r2SCAN meta-GGA gives BaMgAu2Al (I-4m2) a real part of the dielectric constant at a wavelength of 633 nm of -14 and an imaginary dielectric function ε2(633 nm) of 16. r2SCAN+rVV10 gives monoclinic Y4BiSb2Se (No. 10) a real part of the dielectric constant at a wavelength of 633 nm of 9.8 and an imaginary dielectric function ε2(633 nm) of 8.4. r2SCAN meta-GGA predicts that tetragonal PdAgAl2 (No. 123) has a real part of the dielectric constant at a wavelength of 633 nm of -2.2 and an imaginary dielectric function ε2(633 nm) of 20. r2SCAN meta-GGA predicts that hexagonal Zr5AgBi3 (No. 193) has a real part of the dielectric constant at a wavelength of 633 nm of 2.3 and an imaginary dielectric function ε2(633 nm) of 19. r2SCAN meta-GGA gives orthorhombic BaPdH4 (No. 63) a real part of the dielectric constant at a wavelength of 633 nm of -1.6 and an imaginary dielectric function ε2(633 nm) of 3.2. r2SCAN meta-GGA gives orthorhombic NbW2Mo (No. 71) a real part of the dielectric constant at a wavelength of 633 nm of -1.8 and an imaginary dielectric function ε2(633 nm) of 25. r2SCAN+rVV10 gives Ba2PtIn (Cm) a real part of the dielectric constant at a wavelength of 633 nm of -4.7 and an imaginary dielectric function ε2(633 nm) of 8.0. r2SCAN meta-GGA predicts that tetragonal Co6AlGe (No. 123) has a real part of the dielectric constant at a wavelength of 633 nm of -9.3 and an imaginary dielectric function ε2(633 nm) of 23. r2SCAN meta-GGA gives orthorhombic La3Pd3Ga8 (No. 71) a real part of the dielectric constant at a wavelength of 633 nm of 1.3 and an imaginary dielectric function ε2(633 nm) of 31. r2SCAN+rVV10 predicts that tetragonal Sr2GaBi4 (No. 139) has a real part of the dielectric constant at a wavelength of 633 nm of -15 and an imaginary dielectric function ε2(633 nm) of 15. r2SCAN meta-GGA predicts that orthorhombic Ba2Cu5Zn5 (No. 47) has a real part of the dielectric constant at a wavelength of 633 nm of -11 and an imaginary dielectric function ε2(633 nm) of 12. r2SCAN meta-GGA gives cubic SrCaZnAl (No. 216) a real part of the dielectric constant at a wavelength of 633 nm of -1.6 and an imaginary dielectric function ε2(633 nm) of 17. r2SCAN meta-GGA gives Ca4AuSnN2 (Amm2) a real part of the dielectric constant at a wavelength of 633 nm of 6.2 and an imaginary dielectric function ε2(633 nm) of 7.1. r2SCAN meta-GGA gives tetragonal SrMg2CoGa (No. 123) a real part of the dielectric constant at a wavelength of 633 nm of 3.4 and an imaginary dielectric function ε2(633 nm) of 20. r2SCAN meta-GGA gives Sr3Zn2In2 (C2/m) a real part of the dielectric constant at a wavelength of 633 nm of -8.9 and an imaginary dielectric function ε2(633 nm) of 11. r2SCAN meta-GGA predicts that tetragonal BaCu2GaGe (No. 129) has a real part of the dielectric constant at a wavelength of 633 nm of -7.9 and an imaginary dielectric function ε2(633 nm) of 11.